Computed values

We ran hybrid DFT (HSE06) on Ge2Pd6Si (P-62m) (cell parameters taken from Ni6Ge2Si) and found that its density of states within about 0.2 eV of the Fermi level is 0.161 states/eV per atom.
We ran DFT-LDA on YP2 (P6/mmm) and found that its density of states within about 0.2 eV of the Fermi level is 0.376 states/eV per atom and its mean Fermi velocity is 9.282 10⁵ m/s.
When CsCl-type InPd is calculated with hybrid DFT (HSE06), the density of states within about 0.2 eV of the Fermi level is 0.264 states/eV per atom, the mean Fermi velocity is 13.00 10⁵ m/s and the energy relative to the P213 structure is 8.59 meV/atom.
When CuGaIrZn (I-4m2) is calculated with DFT-LDA, the density of states within about 0.2 eV of the Fermi level is 0.301 states/eV per atom and the mean Fermi velocity is 7.286 10⁵ m/s.
When CoMnNi2 (R-3m) is calculated with hybrid DFT (HSE06), the density of states within about 0.2 eV of the Fermi level is 0.393 states/eV per atom, the spin polarisation near the Fermi level is -43.95 % and the largest spin moment on one atom is 3.999 μB.
When AgTi2 (I4/mmm) (uniaxially strained by +2% along [100]) is calculated with GAM, the density of states within about 0.2 eV of the Fermi level is 0.684 states/eV per atom, the mean Fermi velocity is 3.224 10⁵ m/s, the energy relative to the unstrained cell is 1.476 meV/atom and the uniaxial stress, positive in tension is 2.372 GPa.
When AlBNP (Pmm2) (-2% biaxial strain in the (010) plane) is calculated with hybrid DFT (HSE06), the density of states within about 0.2 eV of the Fermi level is 0.135 states/eV per atom and the mean in-plane stress, positive in tension is -4.922 GPa.
We ran hybrid DFT (HSE06) on Fe6SnGe (P4/mmm) and found that its density of states within about 0.2 eV of the Fermi level is 0.308 states/eV per atom, its spin polarisation near the Fermi level is -36.35 % and its largest spin moment on one atom is 3.082 μB.